Calculated properties

TlAgF4 in R-3m
functional: r²SCAN
modulus of elasticity in shear: 20 GPa
Young's modulus of elasticity: 54 GPa

Co2Mn3O8 in Pmn2_1
functional: r2SCAN+U
modulus of elasticity in shear: 68 GPa
Young's modulus of elasticity: 180 GPa

Rb6Ti7Te14 in R3
functional: r²SCAN
modulus of elasticity in shear: 17 GPa
Young's modulus of elasticity: 42 GPa

VMnC in P4/nmm
functional: r²SCAN
modulus of elasticity in shear: 89 GPa
Young's modulus of elasticity: 222 GPa